We ran r2SCAN+rVV10 on the (31-1) surface of TlPb2F7 (space group C2/m) (remark: perhaps lowered by a distortion) and found that its E_surf is 0.5 J/m^2. We ran VASP (PBEsol with hybrid band edges) on a solid solution of 50 mol% SnSe in SnS, Tl-doped at a level of 10^18.6 cm⁻³, after growth at 300 °C with anion share 1 (remark: an upper limit) and found that its log₁₀ of the charge carried by compensating defects in e per cm³ is 12. We ran DFT (r2SCAN) on SrSc2O4 (space group Fd-3m) and found that its theoretical smallest direct gap is 4.47 eV. We ran DFT (r2SCAN) on HfO2: polar orthorhombic HfO2 with 1 N and 3 H added, and 1 O removed, in charge state −1, structure ccfd73 and found that its E − E_initial is -1.30 eV. When the (111) surface of Heusler Co2ZrSn (space group Fm-3m) is calculated with DFT (PBE), the E_surf is 1.9 J/m^2. When CaAuSi (space group P6̄m2) (treated as non-magnetic) is calculated with DFT (r2SCAN), the crystal density is 6.72 g/cm^3, the crystal binding energy relative to isolated atoms is 4.11 eV atom⁻¹ and the density of states at the Fermi level is 0.388 per eV per atom. When the (001) surface plane of Mg₂Cu (space group Fddd) is calculated with learned potential, on a structure that it relaxed and DFT didn't, the MLIP adsorption energy E_ads of H at the MLIP-relaxed geometry is -0.23 eV, the E_ads(CH₃) from MLIP relaxation is 0.47 eV and the ΔE_ads(H) − ΔE_ads(CH₃) (MLIP energies, MLIP-relaxed geometry) is -0.70 eV. We ran DFT (r2SCAN) on the H interstitial in Gd₃Ni (space group Pnma) and found that its E_b of one added H atom is 0.91 eV, its volume change on inserting one H atom is -1.7 Å3 and its net cell magnetic moment change ΔM for one added H atom is -0.53 Bohr magnetons. When Ba2BiScO6 (space group Fm-3m) is calculated with r2SCAN+rVV10, the crystal density is 7.11 g/cm^3, the formation energy with respect to competing phases is -115 meV atom⁻¹ and the crystal binding energy relative to isolated atoms is 5.59 eV atom⁻¹. When CoCuGa (space group P2/m) is calculated with DFT (r2SCAN), the crystal density is 9.13 g/cm^3, the formation energy with respect to competing phases is 31 meV atom⁻¹, the crystal binding energy relative to isolated atoms is 3.92 eV atom⁻¹ and the density of states at the Fermi level is 0.32 per eV per atom. When the F–Si(O)(O)–S–Si–OH dimer under +0.5% strain is calculated with Quantum ESPRESSO (PBE, equivalent core), the Si 2p core-level shift of the right atom is 1.41 eV. We ran DFT (r2SCAN) on famatinite Cu3SbS4 (space group I-42m) and found that its crystal density is 4.72 g/cm^3, its formation energy with respect to competing phases is 15 meV atom⁻¹, its crystal binding energy relative to isolated atoms is 3.57 eV atom⁻¹ and its density of states at the Fermi level is 0.13 per eV per atom. In experiments on it, the density is 4.66 g/cm³ (famatinite, calculated from X-ray cell). We ran DFT (PBE) on H2N–Si–Si(CH2)–Br dimers at +1.5% strain and found that its steric and strain contribution to the energy is 1.06 eV per dimer and its IE is 4.61 eV. When the (0001) surface plane of delta1-MoN is calculated with r2SCAN+rVV10, the E_vac − E_F is 5.9 eV. As measured, MoN (phase not stated) has a work function of 5.33 eV (capacitor top electrode material). We ran DFT (r2SCAN) on zinc-blende BeTe and found that its enthalpy of formation is -0.5 eV atom⁻¹. We ran r2SCAN+rVV10 on TlOCl (space group P4₂/nmc) and found that its theoretical smallest direct gap is 1.27 eV. When Th₂CoSi₃ (space group Imm2) is calculated with r2SCAN+rVV10, the magnetic moment is 0.0 Bohr magnetons per atom. We ran r2SCAN+rVV10 on the (100) surface plane of Ga₂SnS₅ (space group Imm2) and found that its IE (semilocal DFT) is 6.20 eV and its semilocal electron affinity χ = E_vac − E_C is 4.43 eV. We ran DFT (r2SCAN) on NiRhAs (space group P4/nmm) and found that its magnetic moment is 0.0 Bohr magnetons per atom. When CdI2-type GeI₂ is calculated with optB86b-vdW, the magnetic moment is 0.0 Bohr magnetons per atom. We ran VASP (PBEsol, Makov-Payne) on S in Al40Ga8N48 at −1% strain and found that its depth of the (+/−) charge transition level is -0.297 eV, its U value of the defect is 0.699 eV and its optical ionization energy E_opt is 0.651 eV. We ran DFT (r2SCAN) on CaTbAl₆H (space group Amm2) (treated as non-magnetic) and found that its atomic volume is 18 Å³/atom. When π-TmBO₃ is calculated with DFT (r2SCAN), the weighted surface energy γ̄ (Wulff shape) is 1.17 J/m^2, the surface area fraction of the dominant form on the equilibrium crystal shape is 44 %, the ECS flatness is 1.04, the elongation of the equilibrium crystal shape is 1.65, the equilibrium morphology sphericity is 0.88 and the formation energy of a 5 nm nanoparticle is -3.330 eV atom⁻¹. When ErLuCl₆ (space group Amm2) is calculated with r2SCAN+rVV10, the atomic volume is 23 Å³/atom.